Calculated properties

formula, method, Be-H internuclear distance to the outgoing ligand in the undissociated reactant [Å], total Wiberg-Mayer bond index to the leaving ligand, relaxed stretching force constant of the bond being broken [N/m], Bader charge of the leaving ligand in the reactant [e], unrelaxed electronic dissociation energy [kJ mol⁻¹]
the gas-phase reaction BeH2 → BeH + H, PBE0-D3(BJ), 1.338, 0.53, 241, -0.84, 386